epsilon-iron monosilicide, Ni_Si, 1 in 16; r2SCAN meta-GGA (remark: doubtful: the cells may be in different spin or electronic states, so their differences needn't come from the stated change); ΔV_atom/V_atom: 3.487 %
Fe4Co3 [R-3m], (0001) slab, 11.3 Å film; HSE06 hybrid DFT (remark: doubtful: it includes the strain energy of another functional's geometry); E_surf: 2.38 J m⁻²